DFT results

Q: What does DFT (r2SCAN) give for the (100) surface of UNi4Sn in F-43m (ending in half a plane of U over 2 Ni)?
A: The U magnetic moment (topmost sites, within atomic spheres) is 1.91 μ_B.

Q: What does r2SCAN+rVV10 give for the (0001) surface plane of Fe3GeTe2 (iron germanium telluride) in P6_3/mmc (terminated by Te over Fe)?
A: The Fe magnetic moment (topmost sites, within atomic spheres) is 2.78 μ_B.

Q: What does DFT (r2SCAN) give for the (0001) surface plane of CaRu2O6 in P-31m (terminated by a half-occupied layer of Ca over 3 O)?
A: The Ru magnetic moment (topmost sites, within atomic spheres) is 1.31 μ_B.

Task: estimate the r2SCAN+U result for the (100) surface of BiMnVO5 in P-1 (ending in BiO over O).
Answer: Mn magnetic moment (topmost sites, within atomic spheres) 4.10 μ_B